OsRu$_{3}$ [P6$_{3}$/mmc, No. 194]
functional: r2SCAN meta-GGA
rms Fermi velocity: 6.69 10⁵ m/s
ω$_{p}$,a: 7.63 eV
b-axis plasma frequency: 7.63 eV
plasma frequency ω$_{p}$ along c: 6.60 eV

VGa$_{2}$O$_{4}$ [Imma, No. 74]
functional: r2SCAN+U
net spin moment: 0.00 μB/atom

VTi$_{3}$C$_{4}$ [Cmmm, No. 65]
functional: r2SCAN meta-GGA
heat of formation: -0.87 eV atom⁻¹

Ca2Cd5 [Ibam]
functional: r2SCAN meta-GGA
cell volume per atom: 25.2 Å3/atom